Computed values

compound & space group & functional & remark & E$_{form}$ [eV atom⁻¹] \\
\hline
YInGa$_4$N$_6$ & Cm & PW91 & doubtful: it includes the strain energy of another functional's geometry & -0.50 \\